Calculated properties

## IrNiSi4 (R-3m), (11-20) surface, 5.9 Å film
r²SCAN results
work function φ: 4.93 eV

## Al2SrH2(11-20) surface (P-3m1, #164), 9.0 Å slab
HSE results
work function φ: 3.69 eV

## GaMo4GeC2(11-20) surface (P-6m2, #187), 4.6 Å slab
DFT-LDA results
work function φ: 4.47 eV

## IrRu4(10-11) surface (R-3m, #166), 9.2 Å slab
DFT-LDA results
work function φ: 4.70 eV